Calculated properties

compound, system, method, remark, switching barrier [meV per 10-atom cell]
a CuInP2S6-type monolayer of CuInP2S6, uniform polarization reversal at fixed lattice, r²SCAN+rVV10, not checked against measurements, 245.99